Calculated properties

sixfold-coordinated site on the α-AlF3 (01-12) surface, reaction Al* + 3 F* + Htfac(g) → Al vacancy + AlF2(tfac)(g) + HF(g) (tfac = trifluoroacetylacetonate) at a top Al atom (originally bonded to 6 F), periodic surface cell, 1.92 nm² in area / rev-vdW-DF2//r²SCAN+rVV10 (remark: r2SCAN+rVV10 missed its lab check on which materials etch) / energy change of the overall reaction per etched atom 3.93 eV
fluorine-terminated m-ZrO2(-111) with a F surface density of 18.0 nm⁻², reaction Zr* + 4 F* + 2 CF3COOH(g) → Zr vacancy + ZrF2(CF3COO)2(g) + 2 HF(g) at a top Zr atom (originally bonded to 6 F; already out on the surface, 6.4 Å from its lattice site), surface: rebuilt, cell area: 1.33 nm² / HSE06-D3(BJ)//r²SCAN+rVV10 (remark: r2SCAN+rVV10 missed its lab check on which materials etch; the surface has many rebuilt forms, and lower ones may exist; the surface is metastable, as it has a lower form) / energy change of the overall reaction per etched atom 2.95 eV
amorphous ZrF4, reaction Zr* + 4 F* + 3 Ga(NMe2)3(g) → Zr vacancy + ZrF(NMe2)3(g) + 3 GaF(NMe2)2(g) at a top Zr atom (originally bonded to 6 F), periodic surface cell, 1.39 nm² in area / rev-vdW-DF2//r²SCAN+rVV10 (remark: r2SCAN+rVV10 missed its lab check on which materials etch; one site of one small amorphous model) / energy change of the overall reaction per etched atom 3.72 eV